Calculated properties

compound & symmetry & functional & transverse sound velocity v_t of the polycrystalline aggregate [km s⁻¹] & Debye temperature from elastic constants [K] \\
\hline
MgZnSn2O6 & R3 & rigid-ion Morse (force field) & 3.501 & 518.9 \\
Si3Ge5 & P-43m & GFN1-xTB (tight binding) & 3.068 & 355.9 \\
Co4HfZrSi4 & Cmmm & SevenNet-0 (machine-learned potential) & 2.702 & 380.3 \\
Hf4C3N & Pm-3m & DFT-LDA & 3.966 & 572.8 \\
La2OSeS & Pmn21 & SevenNet-l3i5 (machine-learned potential) & 1.978 & 228.0 \\
Na3LiTa4O12 & R32 & SevenNet-0 (machine-learned potential) & 3.110 & 451.4 \\
Y2AgAuTi4O12 & Pm & DFT (PBEsol) & 2.067 & 306.2 \\
Ca2SiCO6 & R32 & MACE-MPA-0 (machine-learned potential) & 3.240 & 452.5 \\
Ti4Ni4SiGe3 & Pm & SevenNet-l3i5 (machine-learned potential) & 2.925 & 407.3 \\
MgZn3F8 & Immm & SevenNet-l3i5+D3(BJ) (machine-learned potential) & 2.857 & 420.2 \\
Ca4Se3SO12 & Pm & MACE-MPA-0 (machine-learned potential) & 2.847 & 385.8 \\
MgCd2ZnS2O2 & Amm2 & r²SCAN+rVV10 & 1.855 & 235.6 \\
Cd2SiGeAs4 & I-4 & DFT (PBEsol) & 2.392 & 274.4 \\
Hf2Sn2Te3SSe4 & P1 & PET-OMat-S (machine-learned potential) & 1.056 & 105.0 \\
LaSnPb2 & P4/mmm & MACE-MPA-0 (machine-learned potential) & 1.483 & 159.9 \\
YScGeSiO7 & P1 & MACE-MPA-0+D3(BJ) (machine-learned potential) & 3.599 & 513.5 \\